amorphous 3:1:2 indium-gallium-zinc oxide, O atom (bonded to 2 In, 1 Ga and 1 Zn; 3.59 Å from the defect) at an O vacancy (charge +2; the missing O was bonded to 1 In, 1 Ga and 2 Zn; nearest metals Zn at 2.0 Å, Zn at 2.3 Å, In at 2.6 Å, Ga at 2.6 Å and In at 3.3 Å) / DFT-r2SCAN (remark: such values missed their lab check; a learned potential made the glass) / electric quadrupole coupling constant C_Q of the O-17 nucleus 1.52 MHz / quadrupolar asymmetry 0.29
InGaZnO₄ (amorphous, quench rate = 270 K/ps), O atom (bonded to 1 In, 2 Ga and 1 Zn at 1.90 to 2.27 Å), no defects, quench #7 / HSE06 on r²SCAN geometries (remark: such values missed their lab check; a learned potential made the glass; the sign means little, as η is near 1) / electric quadrupole coupling constant C_Q of the O-17 nucleus -2.20 MHz
amorphous 1:4:1 indium-gallium-zinc oxide, O atom (bonded to 3 Ga; 2.73 Å from the defect) at interstitial H (charge -1; as H on metal; nearest metals Ga at 1.6 Å, Ga at 1.7 Å, Ga at 2.9 Å, Ga at 3.1 Å and Ga at 3.2 Å) / LAK on r²SCAN geometries (remark: such values missed their lab check; a learned potential made the glass; usually not the lowest form at this charge) / electric quadrupole coupling constant C_Q of the O-17 nucleus 4.20 MHz
a-InGaO (In:Ga = 1:1), O atom (bonded to 4 In; 3.28 Å from the defect) at an O vacancy (charge +2; the missing O was bonded to 2 In and 1 Ga; nearest metals Ga at 2.5 Å, In at 2.5 Å, In at 2.6 Å, Ga at 2.7 Å and In at 3.4 Å) / DFT-r2SCAN (remark: such values missed their lab check; a learned potential made the glass) / electric quadrupole coupling constant C_Q of the O-17 nucleus -2.71 MHz / quadrupolar asymmetry 0.79
amorphous In-Ga oxide (In:Ga = 1:5), O atom (bonded to 2 In and 1 Ga; 3.06 Å from the defect) at interstitial H (charge -1; as a hydroxyl; nearest metals Ga at 2.5 Å, In at 2.5 Å, Ga at 2.5 Å, Ga at 2.8 Å and In at 2.9 Å) / LAK on r²SCAN geometries (remark: such values missed their lab check; a learned potential made the glass; metals trap two of the electrons, and in HSE06 such forms are almost never as stable as charge +1) / electric quadrupole coupling constant C_Q of the O-17 nucleus 5.44 MHz
a-InZnO (In:Zn = 1:3), O atom (bonded to 1 In and 4 Zn; 3.39 Å from the defect) at interstitial H (charge +1; as a hydroxyl; nearest metals Zn at 2.5 Å, Zn at 2.5 Å, Zn at 2.5 Å, Zn at 2.6 Å and Zn at 2.7 Å) / HSE06 on r²SCAN geometries (remark: such values missed their lab check; a learned potential made the glass) / electric quadrupole coupling constant C_Q of the O-17 nucleus 2.87 MHz
amorphous 1:3:2 indium-gallium-zinc oxide, O atom (bonded to 1 In, 1 Ga and 1 Zn; 2.28 Å from the defect) at an O vacancy (charge +2; the missing O was bonded to 3 Ga; nearest metals Ga at 1.9 Å, Ga at 1.9 Å, Ga at 2.4 Å, Zn at 2.7 Å and Zn at 3.1 Å) / HSE06 on r²SCAN geometries (remark: such values missed their lab check; a learned potential made the glass; the sign means little, as η is near 1) / electric quadrupole coupling constant C_Q of the O-17 nucleus 5.73 MHz
amorphous 4:2:3 indium-gallium-zinc oxide, O atom (bonded to 2 In and 1 Ga; 3.75 Å from the defect) at interstitial H (charge -1; as a hydroxyl; nearest metals Zn at 2.3 Å, Ga at 2.5 Å, Zn at 2.6 Å, In at 2.8 Å and Zn at 2.9 Å) / HSE06 on r²SCAN geometries (remark: such values missed their lab check; a learned potential made the glass; it may ionize in a larger cell; metals trap two of the electrons, and in HSE06 such forms are almost never as stable as charge +1; includes a lasting rearrangement of the glass; the sign means little, as η is near 1) / electric quadrupole coupling constant C_Q of the O-17 nucleus -4.58 MHz
amorphous 2:1:1 indium-gallium-zinc oxide, O atom (bonded to 1 Ga and 2 Zn; 3.99 Å from the defect) at interstitial H (charge +1; as a hydroxyl; nearest metals In at 2.6 Å, In at 2.7 Å, In at 2.7 Å, Zn at 2.8 Å and Ga at 3.2 Å) / DFT-r2SCAN (remark: such values missed their lab check; a learned potential made the glass) / electric quadrupole coupling constant C_Q of the O-17 nucleus -4.72 MHz / quadrupolar asymmetry 0.80
amorphous 3:1:1 indium-gallium-zinc oxide, O atom (bonded to 1 In, 1 Ga and 1 Zn at 1.83 to 2.25 Å), no defects, quench #3 / DFT-r2SCAN (remark: such values missed their lab check; a learned potential made the glass) / electric quadrupole coupling constant C_Q of the O-17 nucleus 3.58 MHz / quadrupolar asymmetry 0.38
amorphous 1:1:2 indium-gallium-zinc oxide, O atom (bonded to 2 In and 1 Zn; to 2 In and 2 Zn without the defect; 3.03 Å from the defect) at interstitial H (charge -1; as a hydroxyl; nearest metals In at 2.5 Å, In at 2.6 Å, In at 2.8 Å, Zn at 2.8 Å and Ga at 3.0 Å) / HSE06 on r²SCAN geometries (remark: such values missed their lab check; a learned potential made the glass; metals trap two of the electrons, and in HSE06 such forms are almost never as stable as charge +1; includes a lasting rearrangement of the glass; the sign means little, as η is near 1) / electric quadrupole coupling constant C_Q of the O-17 nucleus -2.17 MHz